Simulation summary

| compound | space group | case | functional | remark | result | experiment |
|---|---|---|---|---|---|---|
| KCuCl2 | R-3m | (10-10) surface, 9.8 Å film | HISS | - | ionization potential 5.94 eV | - |
| Ba3MgGe2 | No. 72 | (010) face, 23.0 Å thick layer | HSE06 | - | calculated Eg (direct) 0.519 eV | - |
| Sc3InO | No. 221 | V_In[0], vs. pure elements, 35 atoms/cell | OFR2 | doubtful: it includes the strain energy of another functional's geometry | formation enthalpy 3.61 eV | - |
| NiAg2Zn5 | I4/mmm | neutral Ni vacancy, 32-atom cell, from the pure elements | r2SCAN | - | formation enthalpy 0.81 eV | - |
| Hf9TaNb2O3 | No. 164 | - | SevenNet-l3i5 (machine-learned potential) | - | bulk elastic modulus 140 GPa | - |
| Pb2CdSnSe4 | R3m | - | PBEsol | - | ΔEf -0.49 eV/atom | - |
| NbIr2Rh | P4/mmm | neutral Rh-on-Ir antisite, 32-atom cell | r2SCAN | - | electronic density of states near the Fermi level (within about 0.4 eV) 0.439 states/eV per atom | - |
| Cd2HgTe3 | Cmc21 | (100) surface, 13.8 Å film | PBEsol | - | γ_surf 0.23 J/m2 | - |
| Au5Cu6Zn | No. 71 | (001) face, 11.8 Å thick layer | vdW-DF2 | - | calculated band gap 0.00 eV | - |
| InAl2As3 | No. 31 | (100) face, 4.1 Å thick layer | rev-vdW-DF2 | - | ionization potential 5.46 eV | - |
| Nb2WS5Se | No. 8 | - | OFR2 | - | electronic density of states near the Fermi level (within about 0.2 eV) 0.642 states/eV per atom | - |
| ordered ZnSe0.5Te0.5 | No. 160 | - | HSE06 | - | calculated largest eigenvalue gap in the neighborhood of the Fermi level 1.462 eV; calculated gap between the highest occupied and lowest unoccupied levels 1.462 eV | ZnSe0.5Te0.5 (alloy, F-43m): band gap 2.3 eV |
| Ag3GeTe4 | No. 31 | - | SG4 | doubtful: it includes the strain energy of another functional's geometry | ΔEf 0.02 eV/atom | - |
| ScBiSb2Se6 | - | V_Sb[0] (3-fold site) in a sheet, 20-atom supercell | PBEsol | doubtful | work function φ 5.81 eV | - |
| FePd2Cu | - | (100)-oriented slab, thickness ≈ 8 Å, indexed as {110} in the underlying tetragonal cell, Ni substituted for the outermost Cu | LDA | - | net magnetization 1.03 μB per atom | - |
| TiTa4C4 | No. 87 | - | HSE06 | - | calculated band gap 0.00 eV | - |
| Mg3LaY2Ag3 | Amm2 | - | LAK | - | electronic density of states near the Fermi level (within about 0.4 eV) 0.784 states/eV per atom | - |
| ScPd5Ag2 | No. 139 | (100) face, 6.0 Å thick layer | HSE06 | - | work function φ 4.36 eV | - |
| BaAg2Al | No. 194 | (10-10) face, 7.9 Å thick layer | r2SCAN+SOC | doubtful: it includes the strain energy of another functional's geometry | γ_surf 0.90 J/m2 | - |
| La6YS8 | I4/mmm | neutral La vacancy, 30-atom cell, from the pure elements | HSE06 | doubtful: it includes the strain energy of another functional's geometry | formation enthalpy 2.56 eV | - |
| EuCu2Al | No. 12 | - | r2SCAN | - | volume per atom 19.8 A^3/atom | - |
| Cr5B6 | Cmmm | Ni substituting for Cr (site 2 of 3), 1 in 20 | PBEsol | - | cell length a 2.914 angstrom; lattice constant b 20.66 angstrom; unit-cell edge length c 2.890 angstrom; ⟨dNN⟩ (dopant site, 7-fold coordination) 2.131 angstrom; change in average atomic volume 0.019 % | - |
| RuIrPd | No. 156 | - | SCAN+rVV10 | - | electronic density of states near the Fermi level (within about 0.2 eV) 1.016 states/eV per atom | - |
| CsHSe | No. 160 | (11-20) face, 16.8 Å thick layer | r2SCAN | - | electron affinity (EA) 1.43 eV | - |